DFT results

- the reaction Rh(EtCp)(chd)* → Rh(cyclo[CH2CHCHCHCHCH])(EtCp)* + H* on Rh(100), chd: 1,3-cyclohexadiene: harmonic transition-state theory on r²SCAN+rVV10//rev-vdW-DF2 (remark: the same calculation in rev-vdW-DF2 missed its lab check on barriers; a lower path, on which other bonds change too, may exist) log10 of the forward rate constant in s⁻¹ (200 °C) 2.2, log10 of the forward rate constant in s⁻¹ (300 °C) 4.0, log10 of the forward rate constant in s⁻¹ (400 °C) 5.3, log10 of the reaction probability per collision from the gas (300 °C) 0.0
- reaction Ru(CH2CHCHCH2)(PhEt)* → Ru(PhEt)* + CH2CHCHCH2* on Ru(0001) precovered with 3.8 NH per nm², 1.59 nm² cell, PhEt: ethylbenzene: harmonic transition-state theory on RPBE//rev-vdW-DF2 (remark: a bond is so stretched that an adsorbate may be little more than its pieces; the barrier may be far too high, as the path may not begin at the reactant's lowest pose; DFT didn't follow the whole path; may be too fast, as any rise to the separated fragments isn't counted; the reactant is unbound in this method, so this means little) log10 of the forward rate constant in s⁻¹ (200 °C) 1.5, log10 of the forward rate constant in s⁻¹ (300 °C) 3.4, log10 of the forward rate constant in s⁻¹ (400 °C) 4.8
- the reaction HCHO* → CH2* + O* on Ir(111) precovered with 1.9 hfac per nm², 1.61 nm² cell, hfac: hexafluoroacetylacetonate: harmonic transition-state theory on optB88-vdW//rev-vdW-DF2 (remark: the same calculation in rev-vdW-DF2 missed its lab check on clean surfaces' barriers) log10 of the forward rate constant in s⁻¹ (200 °C) 1.4, log10 of the forward rate constant in s⁻¹ (300 °C) 3.5, log10 of the forward rate constant in s⁻¹ (400 °C) 5.1, log10 of the backward rate constant in s⁻¹ (300 °C, per site at unit coverages) 2.3
- the reaction CH3OH* → CH2OH* + H* on Mo(110) precovered with 1.1 PhMe per nm², 1.75 nm² cell: harmonic transition-state theory on RPBE//rev-vdW-DF2 log10 of the forward rate constant in s⁻¹ (200 °C) 3.4, log10 of the forward rate constant in s⁻¹ (300 °C) 4.8, log10 of the forward rate constant in s⁻¹ (400 °C) 5.9, log10 of the backward rate constant in s⁻¹ (300 °C, per site at unit coverages) 3.9
- the reaction SiH2I2* → SiHI2* + H* on Ni/Si-terminated NiSi(111) precovered with 1.9 dmap per nm², 1.54 nm² cell, dmap: 1-dimethylamino-2-propoxide: harmonic transition-state theory on r²SCAN+rVV10//rev-vdW-DF2 (remark: the same calculation in rev-vdW-DF2 missed its lab check on clean surfaces' barriers; the layer has a lower arrangement that the search missed) log10 of the forward rate constant in s⁻¹ (200 °C) 12.6, log10 of the forward rate constant in s⁻¹ (300 °C) 12.7, log10 of the forward rate constant in s⁻¹ (400 °C) 12.8, log10 of the reaction probability per collision from the gas (300 °C, if the layer doesn't block it) 0.0